Ge at the C position in β-silicon carbide was studied in DFT-r2SCAN, where its d<sub>NN</sub>(Ge–Si) at q = +1 equals 2.16 angstrom, its magnitude of the Ge displacement from its lattice site for defect charge +1 equals 0.05 angstrom, its d<sub>NN</sub>(Ge–Si) at q = 0 equals 2.17 angstrom and its magnitude of the Ge displacement from its lattice site for defect charge 0 equals 0.00 angstrom.
P21/c HfO<sub>2</sub> with 6.25% of the cations replaced by Gd, charge-balanced by O vacancies at 1.56% site concentration (coherent with the (001) plane of the polar phase at +3% biaxial strain, in its own most stable orientation, one SQS supercell (Hf<sub>30</sub>Gd<sub>2</sub>O<sub>63</sub>)) was studied in DFT (LDA) (remark: not checked against measurements), where its shortest edge length of the pseudo-cubic unit cell equals 5.067 angstrom, its intermediate edge length of the pseudocubic cell equals 5.145 angstrom and its longest pseudocubic lattice constant equals 5.355 angstrom.
Within rev-vdW-DF2 on r2SCAN+rVV10 geometries, one Ne atom in fluorosilicate glass (SiOF) with 7% F (modelled as Si36F8O68) (at one cell's lowest site, centred 2.92 Å from the nearest atom of the undisturbed glass, closest contact Ne to O 2.94 Å) (remark: not checked against measurements; the glass is a bond-switching model) is found to have a dissolution energy (referenced to the free gas, negative if favorable) of -0.09 eV.
OH adsorbed on the Mo(110) surface precovered with 1.7 × 10^14 (CH<sub>3</sub>)<sub>3</sub>CN/cm² (lateral cell area: 1.75 nm²) was studied in rev-vdW-DF2 (remark: this method missed its lab check on clean surfaces), where its energy of formation from H<sub>2</sub>O(g) and H<sub>2</sub>(g) equals -1.40 eV.
the aqueous equilibrium [La(H2O)9]³⁺ + C2H4O7P2⁴⁻ ⇌ [La(C2H4O7P2)(H2O)5]⁻ + 4 H2O (ligand, in any protonation state: 1-hydroxyethane-1,1-diphosphonate) was studied in PBE0-D3(BJ)/SMD//B3LYP-D4 with 12 explicit outer waters (remark: the same calculation in ωB97M-V/SMD missed its lab check; the method's mean absolute error on like measurements is 2.2 log units), where its log10 of the association constant at 25 °C equals 16.5.
a single Ru atom on a free-standing 1H-MoS<sub>2</sub> sheet one layer thick, with one S vacancy on its upper face, stretched 6% biaxially was studied in rev-vdW-DF2 on r2SCAN+rVV10 geometries (remark: the same calculation in r2SCAN+rVV10 missed its lab check), where its binding energy at the most stable site, relative to the free atom (positive = bound) equals 6.09 eV, its penetration transition-state energy vs. free atom equals -4.75 eV, its energy at the global minimum site vs. adatom on the pristine sheet equals -2.56 eV and its saddle-point energy for permeation through the sheet, relative to an adatom on the pristine sheet equals -1.23 eV.
The etch step CCl4(g) → CCl3 (near the surface, with no covalent bond to it) + Cl (on 1 Co and 1 Si) (CCl4 breaking its C-Cl bond) on bare CoSi<sub>2</sub>(111) with Si-Co-Si trilayer termination (A = 1.10 nm² per surface cell) was studied in rev-vdW-DF2//r2SCAN+rVV10 (remark: not checked against measurements; the path was followed in a higher electronic state), where its E(TS) − E(adsorbed state) equals 0.17 eV, its transition state energy with respect to the separated reactants equals -0.20 eV, its reverse activation energy equals 0.43 eV and its maximum energy climb along the reaction path, from any state to a later one equals 0.17 eV.
Within r2SCAN ΔSCF on r2SCAN+rVV10 geometries, an O atom (bonded to C, and to Si and Ti of the surface) of intact adsorbed CF3COOH on TiSi<sub>2</sub>(001) (Strukturbericht C54, clean surface) (areal coverage of 0.64 per square nanometer) (remark: not checked against measurements; the thin slab distorts; the surface is metastable, as it has a lower form) is found to have a chemical shift of the oxygen 1s binding energy relative to oxygen bonded to carbon in CF<sub>3</sub>COOH vapour, corrected by adding the work function of the adsorbate-free surface of -3.36 eV, an initial-state contribution to the O 1s core-level shift relative to O bonded to C in gas-phase CF<sub>3</sub>COOH, with the work function of the adsorbate-free surface added of 0.20 eV and an O 1s BE shift due to final-state effects, referenced to O bound to C in CF<sub>3</sub>COOH vapor (WF of the adsorbate-free surface added to the BE) of -3.56 eV.
Cu on Hf's site in monoclinic HfO2 (P21/c) (with the pure elements as reservoirs) was studied in rev-vdW-DF2 with HSE06 band edges (remark: not checked against measurements), where its defect formation energy at mid-gap equals 9.27 eV and its stable charge state q at midgap E<sub>F</sub> equals -2 e.
Within ωB97M-V//PBE0-D3(BJ), the gas-phase reaction CoCp(CO)(NCMe) → CoCp(NCMe) + CO (NCMe: acetonitrile) (remark: this method missed its lab check; unsure, as CCSD(T) disagrees; a ground state's spin is unsure) is found to have a BDE at 298 K of 87.1 kJ/mol, a Gibbs free energy of reaction at 298 K and 1 bar of 38 kJ/mol, a Gibbs free energy of reaction at 500 K and 1 bar of 4 kJ/mol and a Gibbs free energy of reaction at 700 K and 1 bar of -30 kJ/mol.
The etch step (*O)Si(OH)3 + H2O(g) → *OH + Si(OH)4(g) (H2O breaking the last Si-O back bond, with a neighbouring group of the surface as the proton's relay; once the site has reacted with 2 H2O) on α-cristobalite SiO<sub>2</sub> cut along the (101) plane and hydroxylated to 4.9 Q³ Si–OH groups per nm² (1.63 nm² slab model) was studied in r2SCAN+rVV10 (remark: this method missed its lab check on barriers), where its E<sub>act</sub> (adsorbed reactants → TS) equals 1.59 eV, its TS energy relative to isolated reactants equals 0.84 eV and its reverse barrier height measured from the adsorbed product state equals 1.30 eV.
The reaction Ru(EtCp)2 → C14H17Ru* + H* (by C-H scission; Ru(EtCp)2 = bis(ethylcyclopentadienyl)ruthenium) at a full inhibitor layer of butylphosphonic acid (bound by BuPO3H2 → PC4H10O3* + ½ H2; 5.4 per nm²), less one molecule per cell, on bare copper(111) (slab cell with a surface area of 1.48 nm²) was studied in optB88-vdW//r2SCAN+rVV10 (remark: not checked against measurements; an unconfirmed saddle; the inhibitors move aside, over an unknown barrier; the reference layer relaxed to a lower form), where its E<sub>TS</sub> relative to the separated reactants equals 2.17 eV, its surface reaction barrier starting from the adsorbed state equals 2.87 eV and its change in transition-state energy due to the inhibitor (inhibited − uninhibited, most favorable site on each) equals 2.00 eV.